DFT results

PBEsol gives the (10-17) facet of BaCu2Ga (R-3m, #166) a surface energy σ of 0.87 J/m2. r²SCAN predicts that the (0001) surface of Ti11Pt3B12C4 (P-3m1) has a surface energy σ of 1.35 J/m2. r²SCAN predicts that the (1 1 0) facet of Sc7Ti22TaW3N33 (P1, #1) has a surface energy σ of 2.18 J/m2. LDA gives the (10-10) facet of Ni2GeAs (P-6m2, #187) (spin-paired calculation) a surface energy σ of 1.40 J/m2. In the lab, Cu0.2Au0.8 (alloy) shows a mean surface energy of 1.14 J/m² (1123 K). r²SCAN gives the (01-18) facet of CuAu4 (R-3m, #166) a surface energy σ of 0.97 J/m2. r²SCAN predicts that the (1 0 -2) facet of Mg13Cd7Zn14SnSe35 (P1, #1) has a surface energy σ of 0.54 J/m2. r²SCAN predicts that the (411) surface of Ru4Ge3 (I-43d) (remark: perhaps lowered by a distortion) has a surface energy σ of 1.00 J/m2. r²SCAN predicts that the (2 1 1) facet of Sc4Ru7As6 (Im-3m, #229) has a surface energy σ of 1.69 J/m2. r²SCAN predicts that the (0001) surface of Zr6C5As2 (R-3m) has a surface energy σ of 0.07 J/m2. r²SCAN+rVV10 gives the (0001) facet of La4Ir9Si2 (P-3m1, #164) a surface energy σ of 2.10 J/m2. r²SCAN+rVV10 gives the (10-1) surface of ZnH(OH) (P21) (remark: perhaps lowered by a distortion) a surface energy σ of 0.55 J/m2. r²SCAN+rVV10 predicts that the (1 1 0) facet of ordered Cs0.5Rb0.5CdCl3 (Pmn2_1, #31) has a surface energy σ of 0.38 J/m2. r²SCAN predicts that the (1 1 0) facet of AgHgVO4 (Fdd2, #43) has a surface energy σ of 0.62 J/m2. r²SCAN gives the (101) surface of BiCuOS (P4/nmm) a surface energy σ of 0.54 J/m2. r²SCAN+rVV10 gives the (1 0 0) facet of ordered Tl3CdBr1.5Cl3.5 (Cm, #8) a surface energy σ of 0.32 J/m2. r²SCAN+rVV10 predicts that the (1 0 -1) facet of K2W7S16 (Pc, #7) (remark: may be polar) has a surface energy σ of 0.68 J/m2. r²SCAN gives the (0 1 -1) facet of Ag15MgCd8AlGe7Se32 (P1, #1) a surface energy σ of 0.32 J/m2. r²SCAN predicts that the (0 2 -1) facet of Mg5PtV12O36 (P-1, #2) has a surface energy σ of 0.72 J/m2. r²SCAN gives the (0001) facet of Zr3Be2Si2Bi2 (P-3m1, #164) a surface energy σ of 0.06 J/m2. r²SCAN predicts that the (1 -2 3) facet of YSc2Ge6SbTe12 (P-1, #2) (remark: perhaps lowered by a distortion) has a surface energy σ of 0.27 J/m2. r²SCAN gives the (10-10) facet of K2Zr3Pd9P7 (P-6, #174) a surface energy σ of 0.83 J/m2. r²SCAN gives the (11-21) surface of Hf (P6/mmm) a surface energy σ of 2.12 J/m2. r²SCAN predicts that the (11-22) facet of Zr5InBi3 (P6_3/mcm, #193) has a surface energy σ of 1.09 J/m2. r²SCAN predicts that the (213) surface of Ni12Cu2Al13Ge2 (P4/m) (no spin) has a surface energy σ of 1.49 J/m2. r²SCAN gives the (1 3 1) facet of Mn2Co3Al (Cmmm, #65) a surface energy σ of 2.42 J/m2. r²SCAN+rVV10 predicts that the (10-12) facet of KLiAgSbS4 (P3_1, #144) (remark: perhaps lowered by a distortion) has a surface energy σ of 0.44 J/m2. r²SCAN+rVV10 predicts that the (101) surface of BaNd2PdO5 (P4/mbm) has a surface energy σ of 1.51 J/m2. r²SCAN predicts that the (01-11) facet of RaPb2TeSe2 (P-3m1, #164) has a surface energy σ of 0.29 J/m2. r²SCAN gives the (1 1 2) facet of Mo5PtGe2 (I4/mcm, #140) a surface energy σ of 2.21 J/m2. r²SCAN predicts that the (103) surface of NiPbBi2 (Pnma) (no spin) has a surface energy σ of 0.18 J/m2. r²SCAN+rVV10 predicts that the (1 0 1) facet of Al2O2(CN2) (Cmc2_1, #36) has a surface energy σ of 0.88 J/m2. r²SCAN+rVV10 predicts that the (10-10) facet of BaSiF6 (R-3m, #166) has a surface energy σ of 0.53 J/m2.